Computed values

rev-vdW-DF2 predicts that Hf(NH2)Cp2Cl adsorbed on Hf/N-terminated HfN(100) has a shortest bond from adsorbate Hf to surface N of 2.27 Å, a shortest bond from adsorbate Hf to surface Hf of 3.19 Å, a shortest bond from adsorbate C to surface Hf of 2.44 Å, a shortest bond from adsorbate Cl to surface Hf of 2.59 Å, a shortest bond from adsorbate N to surface Hf of 2.26 Å and a longest Hf-C bond length within the adsorbate of 2.77 Å.